Calculated properties

PBEsol gives AlGaMgO4 in #160 ((11-20) plane strained biaxially by +2.4%) a strain normal to the (11-20) plane of -2.341 %.

PBE predicts that Mg2STe in #156 ((11-20) plane strained biaxially by +1.2%) has a strain normal to the (11-20) plane of -1.092 %.

PBEsol predicts that PbSi2C3 in P63mc (+3% biaxial strain in the (11-20) plane) has a strain normal to the (11-20) plane of -1.077 %.

PBEsol gives Cd3S2Se2Zn in #160 ((11-20) plane strained biaxially by +3%) a strain normal to the (11-20) plane of -2.784 %.

PBEsol predicts that Mg3O4Zn in #156 ((11-20) plane strained biaxially by -1.5%) has a strain normal to the (11-20) plane of 1.676 %.

r²SCAN predicts that Cd2Hg2S3Se in #156 ((11-20) plane strained biaxially by -1.5%) has a strain normal to the (11-20) plane of 1.790 %.

r²SCAN gives Hf2N3V in #164 ((11-20) plane strained biaxially by +1.2%) a strain normal to the (11-20) plane of -1.244 %.

PBEsol predicts that AgAl4 in P-6m2 (-2% biaxial strain in the (11-20) plane) has a strain normal to the (11-20) plane of 2.035 %.

PBEsol gives quartz (O2Si) in #154 ((11-20) plane strained biaxially by -0.75%) a strain normal to the (11-20) plane of 0.145 %.

PBE gives WC-type NbN in P-6m2 (+0.75% biaxial strain in the (11-20) plane) a strain normal to the (11-20) plane of -0.419 %.

PBE predicts that AuCrTe2 in #164 ((11-20) plane strained biaxially by +1%) has a strain normal to the (11-20) plane of -1.255 %.

PBE predicts that CdCu2Sn in #187 ((11-20) plane strained biaxially by +2.4%) has a strain normal to the (11-20) plane of -4.124 %.

PBEsol predicts that AlGaInP3 in #156 ((11-20) plane strained biaxially by +1.5%) has a strain normal to the (11-20) plane of -0.909 %.